formula  space group  case  functional  remark  result
the gas-phase dissociation SeMe(NCO) → Se(NCO) + CH3  -  -  PBE0-D3(BJ)//ωB97X-D3(BJ)  not checked against measurements  bond dissociation energy D_0 2.57 eV
sinoite (Si$_2$N$_2$O)  -  aluminum-for-silicon substitution, charge 0, spin 1/2, about C1 symmetry, nucleus: O with 2 Si at 1.61 to 1.64 Å, 2.72 Å from the atom with the most spin  r2SCAN on HSE06 geometries  -  electric quadrupole interaction constant eQV_zz/h of O-17 -5.07 MHz; ∫(ρ↑ − ρ↓) dV over the atom's Voronoi cell 0.030 electrons
indium gallium oxide (amorphous, 1 In per 2 Ga)  -  O atom (bonded to 2 In and 2 Ga; 3.02 Å from the defect) at an O vacancy holding one H (charge +1; as H on metal; the missing O was bonded to 4 Ga; nearest metals Ga at 1.8 Å, Ga at 2.0 Å, Ga at 2.2 Å, Ga at 2.2 Å and Ga at 3.3 Å)  DFT (r2SCAN)  not checked against measurements; a learned potential made the glass; without the cell's charged background, about 0.2 eV higher per unit of positive charge; with the core hole its sign may differ  O 1s binding energy shift without final-state effects, relative to the O average in the defect-free film -0.04 eV; initial-state contribution to the O 1s binding energy shift, referenced to the same atom with no defect present 0.08 eV
low quartz (SiO$_2$)  -  boron-for-oxygen substitution  DD-RSH-CAM  this charge state isn't settled  nearest-neighbour distance d$_{NN}$ of B (neighbour: O), charge +3 1.45 Å; Δr(B) from the lattice site, q = +3 3.25 Å; nearest-neighbour distance d$_{NN}$ of B (neighbour: O), charge +1 1.35 Å; Δr(B) from the lattice site, q = +1 0.67 Å; nearest-neighbour distance d$_{NN}$ of B (neighbour: Si), charge 0 1.92 Å; Δr(B) from the lattice site, q = 0 0.35 Å
cubic BAs  -  copper-for-boron substitution, q = -2  DFT (PBEsol)  -  isotropic on-site force constant of Cu 14.3 eV/Å²
gas-phase reaction GeCl$_3$(OH)⁻ → GeCl$_2$(OH) + Cl⁻  -  -  ωB97M-V//ωB97X-D3(BJ)  not checked against measurements  D(0 K) 1.96 eV
the reaction CH3N* → CH3* + N* on Si/Ti-terminated Ti5Si3(0001)  -  -  r2SCAN+rVV10//rev-vdW-DF2  not checked against measurements; run without spin, with rev-vdW-DF2's change with spin added; the program warned about an electronic state  Δ$_r$E for separately adsorbed species -1.44 eV
C  Fd-3m  Au on C's site, charge -1, 2 unpaired electrons  DFT (r2SCAN)  rough, as its spin state depends on the k-points  minimum gold–carbon separation r$_{min}$ 1.89 Å; spring constant for stretching between gold and the closest carbon atom 26.8 eV/Å²; 2nd to 4th shortest Au–C interatomic distance 1.91 Å; bond-stretching force constant between gold and each of its 2nd to 4th closest carbon atoms 23.5 eV/Å²
monoclinic HfO2  P21/c  interstitial W, charge -1, spin 1/2, about C1 symmetry, nucleus: W with 5 O at 2.11 to 2.28 Å and 2 Hf at 2.55 to 2.58 Å, part of the defect and with the most spin  DD-PBE0 on HSE06 geometries  transition-metal guests' couplings missed their lab check; the orbital term is left out, and may be large; the isotropic part lacks core polarization  b(¹⁸³W) (hyperfine tensor with A∥ = a + 2b) -23.1 MHz
oxygen interstitial (O_i) in amorphous In-Ga oxide with In:Ga = 3:1  -  at a site where it rests at charge 0 as a peroxide ion, with O bonded to Ga at 2.03 Å, Ga at 2.03 Å, In at 2.22 Å, and O bonded to In at 2.25 Å, In at 2.29 Å, Fermi level at the conduction band minimum, against ½O2  HISS  a learned potential made the glass; not checked against measurements, and a related check on crystals missed; one site in one model  E^f (q = 0) 0.81 eV; E^f (q = -2) -1.70 eV
Mo/Ir(111) (single adatom, B step, triangular microfacet)  -  -  DFT (PBEsol)  the same calculation in r2SCAN+rVV10 missed its lab check on barriers  hop barrier on the terrace at the top of the step 0.584 eV; ledge diffusion barrier, hopping at the foot of the step 0.852 eV; energy barrier for an adatom at the upper step edge to hop down to the lower terrace 0.557 eV; excess energy of the hop-down transition state over the terrace-hop transition state 0.112 eV; downhill exchange barrier at the step, from the upper edge 0.361 eV; ESB for descent by exchange (descent transition state relative to terrace transition state) -0.083 eV
amorphous Al$_2$O$_3$ with 7.2 OH/nm²  -  reaction [C2H5S2]* + MoO2Cl2 → Cl* + [C2H5S2]MoO2Cl at a full inhibitor layer of 1,2-ethanedithiol (bound by ethanedithiol + OH* → C2H5S2* + H2O; 2.7 per nm²), 1.11 nm² supercell, gas pressure 10 Pa  transition-state theory on r2SCAN+rVV10  not checked against measurements; an unconfirmed saddle; in the adsorbed product the ligand only bridges to the surface; one patch of a glass that a learned potential made; the slab has a lower form; with estimated vibrations  log10(k_−1/s⁻¹) for the reverse step at 400 °C 6.8
the gas-phase ion-pair formation e⁻ + POI → PI⁺ + O⁻ + e⁻  -  -  ωB97M-V//ωB97X-D3(BJ)  not checked against measurements  0 K thermochemical threshold energy 13.46 eV
amorphous In-Ga oxide (In:Ga = 1:1)  -  Ga atom (bonded to 4 O; to 5 O without the defect; 2.36 Å from the defect) at an O vacancy holding one H (charge +1; as H on metal; the missing O was bonded to 2 In and 2 Ga; nearest metals In at 2.2 Å, Ga at 2.4 Å, Ga at 2.4 Å, In at 2.8 Å and Ga at 3.4 Å)  LAK on r2SCAN geometries  such values missed their lab check; a learned potential made the glass  C_Q (e²qQ/h) of ⁷¹Ga -17.7 MHz
an interstitial O2 molecule in amorphous In-Ga-Zn oxide (In:Ga:Zn = 3:1:2)  -  at a site beside a void where it rests at charge 0 as a triplet O2 molecule, with O bonded to no metal, and O bonded to no metal  DD-PBE0  a learned potential made the glass; not checked against measurements, and a related check on crystals missed; one site in one model  correlation energy U 0.49 eV
gaseous B(OEt)2  -  name: diethoxoboron  binary-encounter-Bethe (BEB) theory on Hartree-Fock orbitals with an ωB97M-V threshold  not checked against measurements  maximum total electron-impact ionization cross section 14.9 Å²; electron energy at the ionization cross section maximum 82 eV
the gas-phase reaction TaHF4 → TaF4 + H  -  -  a collision-limit estimate on r2SCAN-D4//PBE0-D3(BJ)  not checked against measurements  log10 of an upper bound on the high-pressure rate constant in s⁻¹ at 200 °C -14.8; log10 of an upper bound on the high-pressure rate constant in s⁻¹ at 300 °C -9.3; log10 of an upper bound on the high-pressure rate constant in s⁻¹ at 400 °C -5.4
Si(110), with one H on each top Si atom versus amorphous SiO2 with 4.1 OH per nm²  -  initial uptake of Si2H6 with no inhibitor, precursor supplied at 10 Pa  transition-state theory on r2SCAN+rVV10 (no better than guessing on published processes)  this method missed its lab check on sticking probabilities; first steps on ideal surfaces, not a film's selectivity; one patch of a glass that a learned potential made; the slab has a lower form; this approach missed its lab check on selectivity  log10 of the uptake rate on H-terminated Si(110) over that on SiO2 (400 °C) -7.6; log10 of the uptake rate on H-terminated Si(110) over that on SiO2 (500 °C) -6.5; log10 of the uptake rate on H-terminated Si(110) over that on SiO2 (600 °C) -5.6
argutite (GeO$_2$)  -  arsenic–vacancy complex ($\mathrm{As_{Ge}}$–$\mathrm{Vac_{O}}$), lowest formation energy configuration for each q  DD-r2SCAN  not checked against measurements  lowest principal elastic dipole moment at charge +1 and E$_F$ = E$_v$ (positive sign: defect expands the lattice) -2.2 eV; intermediate principal component of the defect elastic dipole in charge state +1, Fermi energy at the valence-band maximum, positive for a defect that expands the host 2.6 eV; largest principal value of the elastic dipole tensor in charge state +1 with the Fermi level at the VBM (positive for lattice expansion) 13.8 eV
HfO$_2$ (tetragonal, P42/nmc) with [Zr] = 50% of cation sites and the dopants filling consecutive cation planes normal to the FE-phase a axis one by one  -  fully relaxed Hf$_{16}$Zr$_{16}$O$_{64}$ supercell  hybrid DFT (HSE06)  -  calculated E$_g$ (counting any defect levels) 5.90 eV
gas-phase dissociative ionization e⁻ + dmae → CH2NMe2 + HCHO⁺ + 2 e⁻  -  parent molecule: 2-dimethylaminoethoxyl radical  PBE0-D3(BJ)//ωB97X-D3(BJ)  not checked against measurements  0 K thermochemical threshold energy 11.06 eV
the reaction cyclo[C(CH)CHCHCHCH]* → cyclo[C(C)CHCHCHCH]* + H* on Ru(0001)  -  -  harmonic transition-state theory on r2SCAN+rVV10//rev-vdW-DF2  the same calculation in rev-vdW-DF2 missed its lab check on barriers  log10 k$_{fwd}$ (s⁻¹) at 200 °C 10.3; log10 k$_{fwd}$ (s⁻¹) at 300 °C 10.8; log10 k$_{fwd}$ (s⁻¹) at 400 °C 11.2; common logarithm of the rate constant of the back reaction in s⁻¹ per site, at 300 °C and unit coverages 7.4
the reaction cyclo[CH2CH2CHCHCH2CHCHCH]* → cyclo[CH2CHCHCHCH2CHCHCH]* + H* on Si-terminated PtSi(011) (axes b < a < c)  -  -  harmonic transition-state theory on rev-vdW-DF2  this method missed its lab check on barriers; the surface itself rearranges  log10 k$_{fwd}$ (s⁻¹) at 200 °C 6.3; log10 k$_{fwd}$ (s⁻¹) at 300 °C 7.7; log10 k$_{fwd}$ (s⁻¹) at 400 °C 8.7
wurtzite GaN with Mg on 25% of the cation sites and Sn on 25% of the cation sites  -  stress-free, one quasi-random Ga24Mg12Sn12N48 cell  DFT (r2SCAN)  not checked against measurements  thickness-mode electromechanical coupling coefficient kt² 4.3 %